Calculated properties

When Cr1 Ge1 O1 S1 (P1) is calculated with hybrid DFT (HSE06), the theoretical band gap is 1.50 eV.
We ran r²SCAN + SOC on Au1 Fe2 N1 Ni1 (P4/mmm) and found that its magnetic anisotropy constant is 3.47 MJ/m³ and its magnetic anisotropy energy is 0.63 meV per magnetic atom.
We ran r²SCAN with HSE06 band edges on fluorine replacing oxygen in schafarzikite-type MgSb2O4 (Wyckoff position 8h (0.13, 0.4, 0)) and found that its transition level below conduction band (0/-1) is 0.17 eV.
When H3 O8 V1 Y3 (P2_1/m) (calculated at 300 K) is calculated with r²SCAN+U, the frequency below which heat is carried in 100 nm grains (90%) is 233 cm-1.
We ran r²SCAN+rVV10 on Cl6 Cs2 Sb1 (I4_1/amd) and found that its universal anisotropy index is 0.41.
When Ag2 K1 S4 Sb1 (I-42m) (after r2SCAN+rVV10 structural relaxation) is calculated with G0W0 and the Wannier-Mott model, for the lowest exciton, which may be dark or indirect (remark: estimated for the indirect exciton, with the direct one at 2.34 eV, and with the binding by the Wannier–Mott model), the theoretical optical gap is 1.45 eV.
We ran r²SCAN+rVV10 on Cl6 Os1 Rb1 Tl1 (C2) and found that its electron density of states mass is 8.7 m_e, its effective density of conduction states at 300 K is 6.4e+20 per cm³, its distance to the next conduction band of its spin is 0.02 eV, its hole mass is 11 m_e, its hole density of states mass is 10 m_e and its effective density of valence states at 300 K is 8.2e+20 per cm³.
When Fd-3m ZrW2(100)/Fd-3m Bi2Ru2O7(100) is calculated with r²SCAN+rVV10 (remark: the work of separation missed its lab check), the contact potential is -0.63 eV.
We ran DFT (r2SCAN) on Mg2 S1 Se1 (P-4m2) (remark: signs depend on the cell's orientation) and found that its ions' part of the Pockels coefficient (r51) is 0.67 pm/V and its ions' part of the Pockels coefficient (r13) is 0.67 pm/V.
We ran DFT (r2SCAN) on the Mössbauer signal from 189Os nuclei in In2 Mn1 O8 Os1 (Cmmm) and found that its quadrupole coupling (Os) is 16.20 mm/s, its field gradient Vzz (Os) is 22.8 ×10²¹ V/m² and its field gradient's asymmetry (Os) is 0.69.
We ran r²SCAN+rVV10 on Au1 Rb1 Se2 (P4/mbm) and found that its quadrupole coupling size (Au) is 280 MHz and its highest NQR line (Au) is 144 MHz.
We ran r²SCAN+rVV10 with HSE06 band edges on the α-silicon nitride-type Si3N4(10−10)/Pd(001) interface and found that its electron barrier is 4.31 eV.
When C on O's site in MgSeO4 (Pnma) (site 8d at 0.12 0.05 0.33) is calculated with r²SCAN with HSE06 band edges, the unpaired electrons (charge 0) is 0.00.
We ran r²SCAN with HSE06 band edges on vanadium replacing bismuth in Bi6 O20 P4 Sr1 (P-1) (on the 2i (0.33, 0.13, 0.51) site) and found that its transition level above valence band (+2/+1) is 2.17 eV, its transition level below conduction band (+2/+1) is 2.77 eV, its transition level above valence band (+1/0) is 2.48 eV, its transition level below conduction band (+1/0) is 2.45 eV, its transition level above valence band (0/-1) is 3.61 eV and its transition level below conduction band (0/-1) is 1.32 eV.
We ran DFT (r2SCAN) on the Mössbauer signal from 193Ir nuclei in Ir3 Ti5 (P6_3/mcm) and found that its quadrupole splitting (Ir) is 1.28 mm/s, its field gradient Vzz (Ir) is 8.26 ×10²¹ V/m² and its field gradient's asymmetry (Ir) is 0.19.
When Pd14 Pt1 Rh1 (Amm2) is calculated with r²SCAN + SOC, the magnetic anisotropy constant is 0.093 MJ/m³ and the magnetic anisotropy energy is 0.14 meV per magnetic atom.
We ran DFT (r2SCAN) on Pd1 Pt6 Zn5 (Immm) and found that its field gradient Vzz (Pd) is -0.99 ×10²¹ V/m², its field gradient's asymmetry (Pd) is 0.31, its quadrupole coupling size (Pd) is 15.8 MHz and its highest NQR line (Pd) is 4.66 MHz.
When the Zn0.8125Cd0.1875S0.625Se0.375–In0.4375Al0.5625As0.375P0.625 heterointerface, pseudomorphic on Ge(110) is calculated with HSE06 + SOC (remark: this method failed a lab check: barrier for electrons), the electron barrier from the first layer into the second is 0.288 eV.
When Ni2 Rh3 Sr1 (P6/mmm) is calculated with r²SCAN + SOC, the magnetic anisotropy constant is -0.034 MJ/m³ and the magnetic anisotropy energy is -0.010 meV per magnetic atom.
When gadolinium replacing strontium in Hf1 O9 Si3 Sr1 (P-6c2) is calculated with r²SCAN with HSE06 band edges, the classical barrier to nonradiative capture (hole capture at charge 0) is 5.49 eV.
We ran DFT (r2SCAN) on B1 H1 Na2 O3 (Pnma) (calculated at 300 K) and found that its median lifetime (heat carriers along the best direction) is 1.2 ps.
We ran DFT (r2SCAN) on La4 O12 Ti3 (R-3) and found that its mean linear thermal expansion (100 K) is 6.0 ppm/K, its mean linear thermal expansion (200 K) is 9.1 ppm/K, its mean linear thermal expansion (300 K) is 10.5 ppm/K, its mean linear thermal expansion (400 K) is 11.2 ppm/K, its mean linear thermal expansion (500 K) is 11.5 ppm/K and its mean linear thermal expansion (700 K) is 11.9 ppm/K.
We ran DFT (r2SCAN) on the Mössbauer signal from 193Ir nuclei in Ge1 Ir1 La1 Si2 (I4mm) and found that its quadrupole splitting (Ir) is -1.02 mm/s, its field gradient Vzz (Ir) is -6.64 ×10²¹ V/m² and its field gradient's asymmetry (Ir) is 0.00.
We ran r²SCAN + SOC on Cr2 Se3 (C2/m) and found that its magnetic anisotropy constant is 0.51 MJ/m³, its magnetic anisotropy energy is 0.16 meV per magnetic atom, its magnetic anisotropy field is 1.8 T, its magnetic hardness parameter is 1.14 and its bound on the energy product is 97 kJ/m³.